DFT results

Calculations on AlCuNi3TaZn2 in P4/nmm, No. 129 with r²SCAN yield a formation energy of -0.33 eV/atom. Calculations on tricobalt nitride (Co3N) in P6_322, No. 182 with r²SCAN yield a formation energy of 0.17 eV/atom. Calculations on CaHf2MnSe6 in P-1, No. 2 with r²SCAN yield a formation energy of -1.46 eV/atom. Calculations on Mg5P2Te2 in P4_2/nmc, No. 137 with r2SCAN+rVV10 yield a formation energy of -0.86 eV/atom.